Task: estimate the PET-OMat-S (machine-learned potential) result for GeScBiTe₄ [I-4m2] (remark: doubtful: the cell and its end members may not have kept one structure).
Answer: excess enthalpy over a mechanical mixture of I-4m2 GeSc₂Te₄ and I-4m2 GeBi₂Te₄ 18.17 meV atom⁻¹